DFT results

Q: What does DFT-HSE06 give for a neutral Zn vacancy in Sr2ZnIn2 in C2/m (30-atom cell, from the pure elements) (remark: doubtful: it includes the strain energy of another functional's geometry)?
A: The formation energy is 1.1 eV.

Q: What does HSE06+D3(BJ) give for the Sb_i^{×} defect in triclinic InSb5Te9 in #1 (supercell size: 30 atoms, reference: pure elements) (remark: doubtful: it includes the strain energy of another functional's geometry)?
A: The formation energy is 1.6 eV.

Task: estimate the DFT-PBEsol result for the V_Sr^{×} defect (11-fold site) in tetragonal Sr3Sn4Sb in #140 (supercell size: 32 atoms, reference: pure elements).
Answer: formation energy 3.1 eV

Q: What does DFT-r2SCAN give for the V_C^{×} defect (site 2 of 4) in monoclinic Zr6NbMoC8 in #12 (supercell size: 48 atoms, reference: pure elements)?
A: The formation energy is 1.0 eV.